Computed values

hexagonal germanium dioxide, ($\mathrm{F_{O}}$–$\mathrm{V_{Ge}}$) defect complex, charge -1, atom: Ge with 1 F at 1.72 Å and 3 O at 1.74 to 1.75 Å, 1.7 Å from the defect by r²SCAN ΔSCF (remark: such values missed their lab check) => E$_B$(Ge 2p) − E$_B$(Ge 2p, perfect crystal) -0.08 eV, Ge 2p BE shift due to initial-state effects, relative to the perfect lattice -0.25 eV, ΔE$_B$(Ge 2p) due to final-state effects (vs. the pristine host) 0.17 eV
GeO$_2$/Ge(001), Ge atom (bonded to 2 O at 1.77 to 1.78 Å and 2 Ge at 2.44 to 2.46 Å; 0.6 Å into the amorphous GeO2 from the interface) in a stack by PBEsol ΔSCF on HSE06 geometries (remark: atoms' shifts narrowly missed their lab check; one small model of the interface; includes this model's interface dipole) => ΔE$_B$(Ge 2p) referenced to the average line position inside the germanium 0.82 eV, Ge 2p binding-energy shift in the initial-state approximation, referenced to the mean line inside the germanium 0.13 eV, screening contribution to the Ge 2p binding energy shift relative to the average in the interior of the Ge layer 0.69 eV